formula	symmetry	system	method	remark	result
polar Pca2₁ HfO2 containing Li on 6.25% of cation sites together with compensating O-site vacancies on 4.69% of O sites	-	mechanically free, single Hf30Li2O61 SQS, monodomain, long axis as 1, polarization as 3, sign of P taken from the fluorite reference	PBEsol	not checked against measurements	elastic tensor component C11 284 GPa; elastic tensor component C22 364 GPa; elastic tensor component C33 380 GPa; elastic tensor component C23 125 GPa; elastic tensor component C13 105 GPa; elastic tensor component C12 134 GPa
HfSiO4	I41/amd	Pd migration by the interstitial mechanism, path: the lowest for long-range travel along one line, charge +2	r2SCAN	not checked against measurements	lowest eigenvalue of the saddle-point elastic dipole tensor relative to the orientation-averaged ground state (positive for lattice expansion) -3.2 eV; second-largest eigenvalue of the migration dipole tensor P_sad − ⟨Pgs⟩, ground state averaged over its orientations, positive sign for dilation 1.3 eV; largest eigenvalue of ΔPij = Pij(saddle) − ⟨Pij(ground state)⟩ averaged over orientations (positive for lattice expansion) 1.9 eV
product-side complex on the gas-phase ligand-exchange pathway from GeH2Cl2 + AlH3 to GeH3Cl + AlH2Cl	-	singlet state	r2SCAN-D4//ωB97X-D3(BJ)	not checked against measurements	enthalpy at 298 K with respect to the infinitely separated reactants -144.8 kJ/mol
amorphous Ga2O3 network	-	reaction Ga-O + H2 → Ga-H + H-O of one molecule with one Ga-O bond, one bond selected for low TS and product energies, r = 1.78 Å, CN(attacked Ga) = 4 O, CN(leaving O) = 2 Ga, angle at the leaving atom 140°	transition-state theory on r2SCAN+rVV10	not checked against measurements; a learned potential made the glass; reducing the cations instead may be far more favourable; the attacked bond doesn't fully break; no tunnelling or back reaction	log10(A/s⁻¹) at 25 °C (ZPE term included in A) 13.7; log10(A/s⁻¹) at 400 °C (ZPE term included in A) 13.1; log10(A/s⁻¹) at 900 °C (ZPE term included in A) 12.8
elementary step RhCl(PF3)2* → Rh(PF3)2* + Cl* on B-covered Rh(111) with 23.5 preadsorbed B atoms per nm²	-	supercell area of 1.57 nm²	harmonic transition-state theory on optB88-vdW//rev-vdW-DF2	the same calculation in rev-vdW-DF2 missed its lab check on clean surfaces' barriers; the layer has a lower arrangement that the search missed; the surface itself rearranges; the search may have missed a lower arrangement of the layer; no saddle, and the path may rise further; may be too fast, as any rise to the separated fragments isn't counted	log10 of the reactive sticking probability at 300 °C 0.0
lone Hf ad-atom on Ru(10-10)	-	-	RPBE	the same calculation in r2SCAN+rVV10 missed its lab check on metal adatoms; the program warned about an electronic state; the slab's magnetism may be an artefact	adatom adsorption energy, E_ads = E(slab+atom) − E(slab) − E(atom) -6.812 eV
gaseous SiF3(OPh)	-	name: trifluoro(phenoxy)silane	binary-encounter-Bethe (BEB) theory on G0W0 levels//ωB97X-D3(BJ)	not checked against measurements	electron-impact ionization rate constant (Maxwellian EEDF, Te = 2 eV) 4e-16 m³/s; electron-impact ionization rate constant (Maxwellian EEDF, Te = 3 eV) 3.1e-15 m³/s; electron-impact ionization rate constant (Maxwellian EEDF, Te = 5 eV) 2.1e-14 m³/s; electron-impact ionization rate constant (Maxwellian EEDF, Te = 10 eV) 1.2e-13 m³/s
Ga_As near the HfO2/GaAs(110) interface	-	depth 3.1 Å into GaAs from interface 1 (top GaAs(110)/HfO2 interface), bonded to 4 Ga	HSE06	one site in one model; includes a wider rearrangement of the stack; not converged with the cell's size; this method missed its lab check; includes rebonding	mass-weighted structural difference between the equilibrium geometries in charge states +2 and 0 20.7 amu^½ Å